Computed values

Compound  Symmetry  Case  Method  Remark  Result
AlN(10-10), with one NH2 on each top Al and one H on each top N, after adsorbing 4.3 HF per nm²  -  removal of one surface atom as NH3(g), 0.93 nm² cell  r2SCAN+rVV10  not checked against measurements; an upper bound  removal energy (at the easiest site found, with any ligands taken from the surface) 0.54 eV
TiO<sub>2</sub>:Hf (rutile, 2 Hf_Ti in 8 f.u.)  -  single quasi-random cell, stress σ = 0, SG P1, a ≤ b (ideal rutile axes)  PBEsol on r2SCAN+rVV10 geometries  this method missed its lab check  optical permittivity along a 6.41; optical permittivity along b 6.41; optical permittivity along c 7.55
one Pb atom on free-standing pristine monolayer 1H-WS2  -  where it lands  r2SCAN+rVV10  this method missed its lab check  distance from the sheet's mid-plane 4.24 Å
hydroxylated m-HfO<sub>2</sub>(-111) with terminal and bridging OH coverages of 2.3 and 2.3 nm⁻²  -  surface O atom (bonded to Hf, and to Hf of the adsorbate; level with the adsorbate-free surface's top heavy atom) beside the adsorbed product of the step (O)2Hf(NEtMe)2* + H2O → (O)2Hf(NEtMe)(OH)* + HNEtMe (earlier: Hf(NEtMe)4 binds at O-H and loses NEtMe as HNEtMe, then the grafted group loses NEtMe as HNEtMe to another O-H), adsorbed at a surface density of 0.76 × 10¹⁴ per cm²  HSE06 ΔSCF on r2SCAN+rVV10 geometries  its lab check passed, but had no case like this; the product may have lower forms  core-level O 1s binding energy (from the vacuum level of the adsorbate-free surface, calibrated to one measured line) 534.56 eV; core-level O 1s binding-energy shift (relative to the substrate's own line) -0.63 eV
La<sub>3</sub>HfSb<sub>5</sub> (lanthanum hafnium antimonide)  P6<sub>3</sub>/mcm, hexagonal  DFT-r2SCAN optimised crystal structure  r2SCAN + Boltzmann transport with a constant mean free path  this method missed its lab check; without dispersion, so weakly bound layers or chains may lie too far apart; may not be converged; so anisotropic that a polycrystal's value can lie far from the mean  ordinary weak-field Hall coefficient at 295 K (negative if electron-like) (field along a) 14.7 ×10⁻¹⁰ m³/C; ordinary weak-field Hall coefficient at 295 K (negative if electron-like) (field along c) 2.19 ×10⁻¹⁰ m³/C; ordinary weak-field Hall coefficient at 295 K (negative if electron-like) (averaged over directions) 10.5 ×10⁻¹⁰ m³/C
the aqueous reaction H3PO4 + Sn(OH)3(OGa(OH)2(H2O)) → P(O)(OH)2(OGa(OH)2(H2O)) + Sn(OH)4  -  undissociated molecules at 1 mol/L in pure water, no explicit solvent  LC-ωPBE-D3(BJ)/SMD//B3LYP-D4  checked against only a few measurements  Gibbs energy of reaction at 25 °C -39.0 kJ/mol
supported Au_3 cluster on Ru(0001) with a quarter-monolayer (2×2) adlayer of hcp-site O  -  most stable isomer not lying flat on the surface  r2SCAN+rVV10  the slab's magnetism may be an artefact  shortest Au-Au distance within the cluster 2.60 Å; shortest distance to a surface Ru atom 2.64 Å; net Bader charge on the cluster -0.36 e; net Hirshfeld spin moment on the cluster 0.0 μB; adhesion energy against the free cluster frozen in this shape (positive if bound) 5.76 eV
a 4-atom Ir cluster on bare ZrN(100)  -  lowest form found, unreacted with the surface  RPBE  the same calculation in r2SCAN+rVV10 missed its lab check; the program warned about an electronic state  binding energy per atom against isolated adatoms (positive if bound) 0.69 eV; energy to detach one atom as an isolated adatom 1.08 eV; energy per atom relative to the bulk metal 1.01 eV; binding energy per atom against free atoms (positive if bound) 5.52 eV; energy to split into adsorbed clusters of 2 and 2 atoms 1.64 eV
reaction Al(acac)Cl* → Al(acac)* + Cl* on Al-terminated RuAl(100)  -  acac: acetylacetonate  r2SCAN+rVV10//rev-vdW-DF2  the same calculation in rev-vdW-DF2 missed its lab check; the saddle has no imaginary mode on a rigid slab  activation barrier from the adsorbed reactant 1.16 eV
YAg2In  Fm-3m  r2SCAN structure  PBEsol + Boltzmann transport with a constant relaxation time  the same calculation in r2SCAN missed its lab check on Hall coefficients for a constant mean free path; the mean Hall coefficient's sign depends on the scattering that is assumed  ordinary weak-field Hall coefficient at 295 K (negative if electron-like) -0.196 ×10⁻¹⁰ m³/C
low-density amorphous InGaZnO<sub>4</sub> (4.75 g/cm³)  -  Zn atom (neighbours O at 1.89, 1.94 and 2.16 Å; H at 1.82 Å; nearest metal Zn at 2.83 Å; 1.82 Å from the defect) at an O vacancy holding two H (charge 0; as two H on metals; the missing O was bonded to 1 In and 3 Zn; nearest metals Zn at 1.9 Å, In at 2.0 Å, Zn at 2.1 Å, Zn at 2.9 Å and Zn at 3.1 Å)  r2SCAN meta-GGA  not checked against measurements; a learned potential made the glass; with the core hole its sign may differ  initial-state Zn 1s binding-energy shift (relative to its element's mean in the defect-free film) 0.77 eV; initial-state Zn 1s binding-energy shift (relative to the same atom without the defect) 0.55 eV
amorphous Ga-Zn oxide (Ga:Zn = 1:5)  -  Zn atom (neighbours O at 1.90, 1.96, 2.01 and 2.10 Å; nearest metal Ga at 2.95 Å; 2.63 Å from the defect) at interstitial H (charge +1; as a hydroxyl; nearest metals Zn at 2.4 Å, Zn at 2.6 Å, Zn at 2.6 Å, Zn at 3.0 Å and Ga at 3.0 Å)  r2SCAN ΔSCF  not checked against measurements; a learned potential made the glass; without the cell's charged background, about 0.2 eV higher per unit of positive charge  core-level Zn 2p binding-energy shift (relative to its element's mean in the defect-free film) 0.07 eV
Si–Si bond rupture in aqueous medium with OH⁻ as the etching species (silicon represented by the cluster SiH<sub>2</sub>F–SiH<sub>3</sub>)  -  with 3 extra explicit water molecules and 1 M etchant, via an associative route  DLPNO-CCSD(T)/CBS//B3LYP-D4 plus ωB97M-V/SMD solvation  this method missed its lab check; no saddle was found, so a constrained structure stands in for it; in ωB97M-V/SMD it lies below a neighboring minimum, so is no barrier from that side  Gibbs energy of the first transition state relative to the separated reactants (Si-O forms and H transfer, 25 °C) 34.2 kJ/mol
Ag  Fm-3m  Ir on Ag's site at the top of the slip by 1/6[11-2] on (111)  RPBE on r2SCAN geometries  not checked against measurements  segregation energy (on the site nearest the fault plane, negative if bound) 0.069 eV; segregation energy (on the lowest site near the fault, negative if bound) -0.001 eV
silanol-terminated SiO<sub>2</sub>(101) in the α-cristobalite structure, α<sub>OH</sub> = 4.9 OH/nm² (single silanols only)  -  reaction O-SiHCl2* + H2O → O-SiHCl(OH)* + HCl (co-reactant's ligand exchange; following O-H* + SiHCl3 → O-SiHCl2* + HCl; the grafted Si is bonded to one O of the surface), 1.63 nm² simulation cell  RPBE//r2SCAN+rVV10  not checked against measurements  adsorption energy before reaction (negative if bound) -0.36 eV; reaction energy (from the separated reactants to the separated products) -0.21 eV; reaction energy (from the separated reactants to the adsorbed products, before desorption) -0.24 eV; desorption energy of the gaseous product 0.03 eV
isolated neutral Li–Au atom pair  -  lowest electronic state identified  scalar-relativistic r2SCAN  -  highest occupied orbital energy (0.9 Å apart) -3.77 eV; highest occupied orbital energy (1 Å apart) -3.80 eV; highest occupied orbital energy (1.1 Å apart) -4.14 eV; highest occupied orbital energy (1.2 Å apart) -4.61 eV; highest occupied orbital energy (1.3 Å apart) -5.03 eV; highest occupied orbital energy (1.4 Å apart) -5.32 eV